DFT results

Calculations on KGa5N5H (P3m1) (temperature: 300) with r2SCAN yield a maximum directional lattice thermal conductivity at 300 K from the Boltzmann transport equation with r2SCAN of 54.31 W/(m·K), an isotopically pure average lattice thermal conductivity at 300 K (r2SCAN, BTE) of 43.13 W/(m·K), a four-phonon scattering fraction for heat-carrying modes at 300 K from the Boltzmann transport equation with r2SCAN of 7.1 %, a thermal-conductivity-weighted median phonon mean free path at 300 K from r2SCAN BTE calculations of 72.1 nm, a κ_L along a at 300 K (BTE, r2SCAN) of 54.31 W/(m·K) and a κ_L along b at 300 K (r2SCAN, phonon BTE) of 54.31 W/(m·K).